Computed values

Formula  Space group  Case  Method  Result
TiTaNbRu₃  Amm2  biaxial ε_∥ = -3.6%, (010) plane  DFT-r2SCAN  cell volume per atom 15 A^3/atom
ZrTiGeSi₃  C2  biaxial ε_∥ = -2%, (001) plane  DFT-PBEsol  density of states within about 0.2 eV of the Fermi energy 0.342 states/eV per atom